First-principles data

Q: What does r2SCAN with HSE06 band edges give for a F$_{\mathrm{O}}$ center in BaO$_8$P$_2$Sn in No. 12 (Wyckoff position 4i (0.31, 0, 0.88), at the chemical potential limit that most favours the defect)?
A: The formation energy with Fermi level at valence band top (charge +1) is -2.80 eV and the formation energy with Fermi level at valence band top (charge -1) is 5.91 eV.

Task: estimate the HSE06 result for the (110) surface of K2S3 in Cmc21 (ending in K over S and S, from the bulk band edges).
Answer: electron affinity 2.11 eV

Task: estimate the r2SCAN result for a neutral V$_{\mathrm{Mn}}$ center in L10 manganese aluminum (manganese chemical potential at its upper limit).
Answer: defect formation energy 1.57 eV

Q: What does DD-RSH-CAM give for As vacancy in CdSiAsP in I212121 (remark: further charges may be stable)?
A: The transition level above valence band (+3/+1) is 0.15 eV, the transition level below conduction band (+3/+1) is 1.69 eV, the transition level above valence band (+1/0) is 0.59 eV, the transition level below conduction band (+1/0) is 1.25 eV, the transition level above valence band (0/-1) is 0.85 eV and the transition level below conduction band (0/-1) is 0.99 eV.